{"compound": "1 ML H(fcc)/Ru(0001)", "system": "N atom (in C11H24HfN3, which has no bond to the surface; bonded to H, 2 C and Hf) of reacted HfCp(NMe2)3 (turned into C11H24HfN3 (with H from the slab, with no bond to the surface)), adsorbate coverage of 0.99 per nm²", "method": "r2SCAN ΔSCF on r2SCAN+rVV10 geometries", "remark": "not checked against measurements; other products may be lower; the hole is probably overscreened in this small cell; a charge-transfer final state, so the main line may lie higher", "core-level N 1s binding-energy shift (relative to N bonded to 2 C and Hf in gaseous HfCp(NMe2)3, after adding the adsorbate-free surface's work function) [eV]": 2.97, "final-state (screening) part of the N 1s shift (relative to N bonded to 2 C and Hf in gaseous HfCp(NMe2)3, after adding the adsorbate-free surface's work function) [eV]": -1.24}
{"compound": "beta-N4Si3", "system": "V_N center, N site type: 3 × Si at mean 1.73 Å, spin polarization 0 μB at q = +3 and 1 μB at q = +2", "method": "DFT-r2SCAN", "remark": "one charge is never the lowest (negative U)", "mass-weighted displacement ΔQ between the charge states (+3/+2) [amu^½ Å]": 3.87, "largest displacement of an atom between the charge states (+3/+2) [Å]": 0.41}
{"compound": "ferroelectric Pca2_1 Hf0.5Zr0.5O2(111) film sandwiched between Ru(0001) electrodes under short-circuit conditions", "system": "6 cation planes thick, ordered alloy, hcp Ru strained to fit the film, abrupt single-domain model, polarization counted from cubic fluorite, polarized from bottom to top, with one O vacancy just under cation plane 3 from the bottom (by its place in the cubic fluorite), on a site that is fourfold in the bulk, one per 45 Å², neutral cell, planes counted from the interface that the polarization points away from", "method": "r2SCAN+rVV10", "remark": "not checked against measurements", "mean cation Bader charge in cation plane 1 [e]": 2.57, "mean cation Bader charge in cation plane 2 [e]": 2.54, "mean cation Bader charge in cation plane 3 [e]": 2.51, "mean cation Bader charge in cation plane 4 [e]": 2.67, "mean cation Bader charge in cation plane 5 [e]": 2.67, "mean cation Bader charge in cation plane 6 [e]": 2.51}
{"compound": "uncovered GaN (10-10) crystal face", "system": "etch step *NH2 + *NH → *N + NH3(g) (NH3 forming from NH2 and a neighbouring NH; once the site has reacted with 3 HCl), simulation box with 0.99 nm² in-plane area", "method": "RPBE//r2SCAN+rVV10", "remark": "not checked against measurements; may include halogens' moves to other cations; other bonds change too; the initial surface may have a lower form", "reaction energy (to the separated products, at the best site found) [eV]": 2.39}
{"compound": "conversion of Al(N(CH3)2)3* and RhCl3* into Al(N(CH3)2)3Cl* and RhCl2* on aluminum/rhodium-terminated RhAl(110)", "method": "r2SCAN+rVV10//rev-vdW-DF2", "remark": "this method puts whole depositions too far uphill", "reaction energy (each species adsorbed separately) [eV]": -0.79}
{"compound": "reaction NH3* + Cl* → NH2* + HCl* on Mo(110) precovered with 8.9 Cl per nm²", "system": "slab area 1.12 × 10⁻¹⁴ cm² per cell", "method": "harmonic transition-state theory on r2SCAN+rVV10//rev-vdW-DF2", "remark": "the same calculation in rev-vdW-DF2 missed its lab check on clean surfaces' barriers; the barrier may be too high, as the path starts above the reactants' lowest state; the layer rearranges into a higher form than its reference, and a lower one may exist", "log10 of the backward rate constant in s⁻¹ (300 °C, per site at unit coverages)": 10.3}
{"compound": "amorphous SiO2 with 4.1 OH groups/nm²", "system": "C atom (in a molecule with no bond to the surface; bonded to 2 H and 2 C) of intact adsorbed (3-aminopropyl)triethoxysilane, adsorbate coverage of 0.69 per nm²", "method": "r2SCAN on r2SCAN+rVV10 geometries", "remark": "one small patch, and a learned potential made the glass; the surface is metastable, as it has a lower form", "Bader charge of C (ground state) [e]": 0.04, "Bader charge of C (with the core hole, counting its charge) [e]": -1.07, "adsorbate's gain of Bader electrons with the core hole (which overstates the charge transfer)": 0.06}
{"compound": "Nb", "space_group": "Im-3m, #229", "system": "hydrogen diffusing interstitially, path: the lowest for long-range travel", "method": "DFT-PBEsol", "remark": "this method makes the host too soft in shear; an unconfirmed saddle; this method missed its lab check", "migration barrier at a hydrostatic volume change of -1.5% [eV]": 0.144, "migration barrier at a hydrostatic volume change of +1.5% [eV]": 0.142, "migration barrier at -2% biaxial strain in the (110) plane in the most favourable orientation [eV]": 0.112, "migration barrier at +2% biaxial strain in the (110) plane in the most favourable orientation [eV]": 0.077, "migration barrier at -1% strain under uniaxial stress along [100] in the most favourable orientation [eV]": 0.128, "migration barrier at +1% strain under uniaxial stress along [100] in the most favourable orientation [eV]": 0.111}
{"compound": "amorphous mixed oxide of indium, gallium and zinc in the atomic proportions 4:1:1", "system": "O atom (bonded to 3 In; 2.69 Å from the defect) at an O vacancy holding one H (charge +1; as H on metal; the missing O was bonded to 2 In and 1 Ga; nearest metals In at 2.0 Å, In at 2.2 Å, Ga at 2.9 Å, In at 3.3 Å and In at 3.9 Å)", "method": "LAK on r2SCAN geometries", "remark": "such values missed their lab check; a learned potential made the glass; includes a lasting rearrangement of the glass", "quadrupole coupling C_Q of ¹⁷O [MHz]": 3.13}
{"compound": "amorphous AlN", "system": "reaction Al-N + H2 → Al-H + H-N of one molecule with one Al-N bond, at one 2.04 Å bond picked for a low transition state, with the attacked Al bonded to 4 N, and the leaving N to 4 Al at angles of 87°, 114° and 116° to the bond", "method": "transition-state theory on r2SCAN+rVV10", "remark": "not checked against measurements; a learned potential made the glass; no tunnelling or back reaction", "log10 of the prefactor in s⁻¹ (including the zero-point term, 25 °C)": 12.1, "log10 of the prefactor in s⁻¹ (including the zero-point term, 400 °C)": 12.2, "log10 of the prefactor in s⁻¹ (including the zero-point term, 900 °C)": 12.1}
{"compound": "clean C54-TiSi2(001)", "system": "Ga atom (in C2H6Ga; bonded to 2 C, and to 2 Si and 2 Ti of the surface) of reacted GaMe3 (split into C2H6Ga (on Si and Ti) and CH3 (on Si and Ti)), adsorbate coverage of 0.64 per nm²", "method": "r2SCAN+rVV10", "remark": "the thin slab distorts; the surface is metastable, as it has a lower form; other products may be lower", "shortest bond length Ga-C [Å]": 2.00, "longest bond length Ga-C [Å]": 2.01, "shortest bond length Ga-Si (to the surface) [Å]": 2.42, "longest bond length Ga-Si (to the surface) [Å]": 2.44, "shortest bond length Ga-Ti (to the surface) [Å]": 2.74, "longest bond length Ga-Ti (to the surface) [Å]": 2.93}
{"compound": "graphite(0001)", "system": "one impact of a neutral 30 eV Ar atom, incident along the normal, on a line that passes 0.08 Å from C at the top and 1.36 Å from C at the top, slab at 0 K, at the moment of the greatest force on the projectile", "method": "RPBE on r2SCAN geometries", "remark": "not checked against measurements; one trajectory, not a mean", "potential energy (relative to the slab at rest and the projectile far away) [eV]": 15.80}